{"compound": "pristine InP(110)", "system": "surface In atom (bonded to 3 P, and to N of the adsorbate; 0.1 Å below the adsorbate-free surface's top heavy atom) beside the adsorbed product of the step SiMe3(NMe2) → SiMe3* + NMe2*, adsorbate coverage of 0.68 per nm²", "method": "HSE06 ΔSCF on r2SCAN+rVV10 geometries", "remark": "its lab check passed, but had no case like this; its calibration, in a metal, may not carry over; the product may have lower forms", "In 3d5/2 binding energy (referenced to the vacuum level of the adsorbate-free surface, calibrated to one measured line) [eV]": 448.77}
{"compound": "pristine am-InGaZnO4 surface", "system": "surface In atom (bonded to 3 O, and to C of the adsorbate; 0.5 Å below the adsorbate-free surface's top heavy atom) beside reacted (3-dimethylaminopropyl)dimethylindium (split into C6H15InN (on O) and CH3 (on In)), adsorbate coverage of 0.86 per nm²", "method": "PBEsol ΔSCF on r2SCAN+rVV10 geometries", "remark": "its lab check passed, but had no case like this; one small patch, and a learned potential made the glass; its calibration, in a metal, may not carry over; other products may be lower", "In 3d5/2 binding energy (referenced to the vacuum level of the adsorbate-free surface, calibrated to one measured line) [eV]": 449.85}
{"compound": "bixbyite-phase In2O3 (111) surface after fluorination (3.4 × 10¹⁴ bridging F atoms/cm²)", "system": "surface In atom (bonded to 4 O and 2 F; 1.2 Å below the surface's top heavy atom; one of 3 alike)", "method": "PBEsol ΔSCF on r2SCAN+rVV10 geometries", "remark": "its lab check passed, but had no case like this; its calibration, in a metal, may not carry over", "In 3d5/2 binding energy (referenced to the vacuum level, calibrated to one measured line) [eV]": 450.23}